Simulation summary

* GaAl3P4 in P-43m, Mg_Ga center, ordered alloy: DD-RSH-CAM (remark: this charge state isn't settled) distance from the Mg atom to its nearest neighbour, P (charge 0) 2.46 Å, displacement of the Mg atom from the lattice site (charge 0) 0.01 Å